With HSE06 (partly with r2SCAN force constants) + T-matrix, we obtain for bismuth on the silicon site (Bi$_{Si}$) in zinc-blende SiC (charge +1) (remark: not checked against measurements; the defect's scattering is probably a little low; a charged defect's resonance can depend on the cell's size; from a small supercell, whose images affect the defect strongly) a lowest resonant phonon-scattering frequency (sharp or broad, from the scattering phase shifts) of 3.6 THz.
With r2SCAN + T-matrix, we obtain for S on N's site in β-Si3N4 [P63/m] (2c (on the threefold axis) N site, charge +1) (remark: not checked against measurements; the defect's scattering is probably a little low; a charged defect's resonance can depend on the cell's size; this method makes the pure crystal's conductivity far too high) a lowest resonant phonon-scattering frequency (sharp or broad, from the scattering phase shifts) of 5.2 THz.